Mg3Sc4Ru (space group P4/mmm), neutral Ar interstitial, 32-atom cell, from the pure elements by BEEF-vdW (remark: doubtful: it includes the strain energy of another functional's geometry) => defect formation enthalpy ΔHf 5.33 eV
PdNiIn₂Bi (space group P3m1), (112̄0) facet, film thickness 4.5 Å by DFT-PBEsol => D(E) averaged from about 0.2 eV below to about 0.2 eV above EF 0.708 states/eV per atom
Nb2V3Al (space group R-3m), Mo substituting for V, 1 in 12 by DFT-HSE06 => energy of substitution -0.24 eV
CsRbNa4As2 (space group Pmm2) by DFT-PBEsol => mean atomic volume 32.2 Å³/atom
LaFeGe₃ (space group I4mm), (1 0 0) facet, film thickness 8.6 Å by DFT-PBEsol => D(E) averaged from about 0.2 eV below to about 0.2 eV above EF 0.688 states/eV per atom, spin polarization ratio near the Fermi energy -38.00 %, highest spin magnetic moment among all atomic sites 1.962 Bohr magnetons
Cd₃S₂Te (space group P3m1), (112̄0) facet, film thickness 8.5 Å by DFT-PBEsol => E_vac − E_CBM 4.19 eV
Sc₅IrZn₄ (space group P4/mmm), (1 0 1) facet, film thickness 12.8 Å by BEEF-vdW => D(E) averaged from about 0.2 eV below to about 0.2 eV above EF 0.893 states/eV per atom
In₄GaAl₃Sb₈ (space group Cm) by DFT-r2SCAN => length of lattice vector a 14.89 angstrom, length of lattice vector b 4.494 angstrom, c-axis lattice parameter 15.58 angstrom, lattice parameter β (conventional cell) 99.97 deg